Computed values

According to MACE-MPA-0 (machine-learned potential), the (101) surface plane of tetragonal La₄PdNi (space group #124) (7.1 Å thick film) has an E_surf of 0.64 J m⁻².

At the HSE level, molybdenum replacing titanium (MoTi) in tetragonal Ti₂AlSn (space group #123) (substitution level 1/16) (remark: doubtful) shows a substitution energy E_sub of 0.97 eV.

According to r²SCAN, hexagonal Ba₂Au₂SnAs (space group #187) has a lattice constant a of 4.640 angstrom and a lattice parameter c of 9.619 angstrom.

According to GGA-PBEsol, a (001)-oriented slab of TaMoB (roughly 8 angstroms thick, using the ordered phase's crystallographic axes, outermost molybdenum atoms replaced by rhenium) has a mean NN distance of 2.202 angstrom, a vertical distance between the top and bottom atoms of 6.140 angstrom and a minimum distance d_min from a substitution site to any atom in the rest of the slab of 2.443 angstrom.

According to HISS, neutral palladium on the calcium site (PdCa) (10-fold site) in rhombohedral Ca₃Pd₂ (space group #148) (30-site supercell) has a mean density of states in a window of roughly ±0.4 eV centred on EF of 0.356 states/eV per atom.

At the HSE level, rhombohedral KClF₆ (space group #148) shows a formation enthalpy of -1.08 eV/atom.

According to MS0, a neutral arsenic self-interstitial (Asᵢ) in cubic RuPdAs (space group #216) (48-site supercell) has a mean density of states in a window of roughly ±0.4 eV centred on EF of 0.356 states/eV per atom.

According to CHGNet 0.3.0 (machine-learned potential), the (100) surface plane of tetragonal U₂Ir₂In (space group #127) (7.6 Å thick film) has an E_surf of 0.96 J m⁻².

At the GGA-PBEsol level, mercury replacing zinc (HgZn) (site 2 of 2) in monoclinic Zn₃Ta₂O₈ (space group #15) (substitution level 1/6) shows a substitution energy E_sub of 2.78 eV.

At the HISS level, monoclinic YAu₄ (space group #12) shows a calculated band gap Eg of 0.00 eV.

According to GGA-PBEsol, scandium replacing titanium (ScTi) (next to 4 Cu and 4 Ru) in orthorhombic Ti₄Ru₃Cu (space group #47) (substitution level 1/16) has a substitution energy E_sub of 0.17 eV.

At the r²SCAN level, the (101̄0) surface plane of hexagonal HfRuGa (space group #189) (12.1 Å thick film) shows a mean NN distance of 2.606 angstrom, a slab thickness between the outermost nuclei of 10.94 angstrom and a minimum nearest-neighbour distance of 2.457 angstrom.

According to LDA, the (10-10) surface of ZrFeSb (space group P63mc) (11.2 Å film) has a net magnetization of 0.53 μB per atom.

At the optB88-vdW level, the (100) surface plane of orthorhombic Co₃Ga₂Ge₂ (space group #71) (9.7 Å thick film) shows an electron work function of 4.85 eV.

According to r²SCAN, a (110)-oriented slab of Ta₃In (slab thickness of about 7 Å) has a mean density of states in a window of roughly ±0.2 eV centred on EF of 0.833 states/eV per atom.

According to GGA-PBEsol, calcium on a lattice site (CaAu) in Au (gold) (3.7% Ca-doped) has a mean density of states in a window of roughly ±0.4 eV centred on EF of 0.307 states/eV per atom.

At the HSE level, tetragonal GdCoSi₃ (space group #107) shows a mean density of states in a window of roughly ±0.4 eV centred on EF of 0.245 states/eV per atom, a DOS spin polarization near EF of 3.11 % and a largest local magnetic moment (spin contribution) of 7.069 μB.

At the r²SCAN level, monoclinic LiAl₂Pt₃Pd₆ (space group #12) shows a formation enthalpy of -0.54 eV/atom.

At the r²SCAN level, Fr3KBr2Cl2 (space group Cmmm) shows a me* of 0.37 m_e.

At the GGA-PBEsol level, indium replacing tin (InSn) in monoclinic Be₂Sn₂P₃As (space group #5) (substitution level 1/8) shows a substitution energy E_sub of 0.38 eV.

At the N12 level, the (010) surface plane of monoclinic In₅N₂AsSb₂ (space group #8) (4.0 Å thick film) (remark: doubtful: it includes the strain energy of another functional's geometry) shows an E_surf of 0.24 J m⁻².

According to r²SCAN, antimony replacing titanium (SbTi) in cubic CaPd₃Ti₄O₁₂ (space group #204) (substitution level 1/8) has a lattice constant a of 7.534 angstrom, a mean dopant-site bond length (CN = 6) of 1.986 angstrom and an atomic volume change ΔΩ/Ω0 of 1.162 %.

According to r²SCAN+D3(BJ)+SOC, a neutral Rb vacancy in Rb2Te5 (space group C2/m) (28-atom cell, Rb-rich) (remark: doubtful: it includes the strain energy of another functional's geometry) has a formation energy of 3.03 eV.

According to r²SCAN, the (110) surface plane of cubic MgFeIr₂ (space group #225) (6.4 Å thick film) (remark: doubtful) has an element-resolved orbital moment for the most magnetic element of 0.101 μB.